a-As18S67.2Se14.8 / HSE06 hybrid DFT (remark: a learned potential made the glass) / calculated electronic gap not counting tail states 2.83 eV
a-Hf0.75Si0.16Al0.09OxNy (N/(N+O) = 0.5) / r2SCAN with HSE06's shift (remark: a learned potential made the glass) / calculated optical band gap (Tauc) 3.51 eV / refractive index at 633 nm 2.340
a-Al0.48Si0.3B0.22O1.65 / r2SCAN+rVV10 (remark: a learned potential made the glass) / density ρ 2.506 g/cm3 / elastic modulus 84.4 GPa / average cation coordination number 4.00 / average bond distance 1.673 angstrom / formation energy per atom -2.94 eV/atom
a-Zr0.5Ti0.39La0.11O1.945 / r2SCAN with HSE06's shift (remark: a learned potential made the glass) / calculated optical band gap (Tauc) 4.37 eV / refractive index at 633 nm 2.227
a-Ta0.52Ba0.3Te0.18O1.96 / r2SCAN+rVV10 (remark: a learned potential made the glass) / density ρ 6.602 g/cm3 / elastic modulus 53.0 GPa / average cation coordination number 6.17 / average bond distance 2.306 angstrom / formation energy per atom -2.81 eV/atom
amorphous Al45Si30Y25 oxide / r2SCAN meta-GGA (remark: a learned potential made the glass) / static relative permittivity εr 8.82
amorphous Si26Ag16S58 / r2SCAN with HSE06's shift (remark: a learned potential made the glass; this method failed a lab check: Tauc gap, between like materials) / calculated optical band gap (Tauc) 2.74 eV
a-As39Ge11Sb11Te39 / r2SCAN meta-GGA (remark: a learned potential made the glass) / static relative permittivity εr 23.8
a-Si–B–N–H (5 at.% Si, 35 at.% B, 30 at.% N and 30 at.% H, ρ = 1.649 g/cm³) / r2SCAN+rVV10 (remark: a learned potential made the glass) / elastic modulus 62.6 GPa / average bond distance 1.511 angstrom / formation energy per atom -0.638 eV/atom / pressure (p) 0.47 GPa
a-Hf0.82Lu0.18OxNy (N/(N+O) = 0.5) / r2SCAN+rVV10 (remark: a learned potential made the glass) / density ρ 10.01 g/cm3 / elastic modulus 162 GPa / average cation coordination number 5.88 / average bond distance 2.165 angstrom / formation energy per atom -2.71 eV/atom
amorphous La54Zr46 oxynitride with 12% N / r2SCAN+rVV10 (remark: a learned potential made the glass) / density ρ 5.916 g/cm3 / elastic modulus 99.5 GPa / average cation coordination number 6.41 / average bond distance 2.338 angstrom / formation energy per atom -3.44 eV/atom
a-As14Ge21.5S64.5 / a learned potential / density ρ 2.618 g/cm3 / atom density 33.70 atoms/nm³ / mean number of nearest neighbours per atom 2.575